First-principles data

Within GGA-PBEsol, HgNaRbF6 (P312) is found to have a volume per atom of 19.4 Å³/atom.
Within r²SCAN, VZrC (P2_1/m) is found to have a computed VBM–CBM gap of 0.00 eV.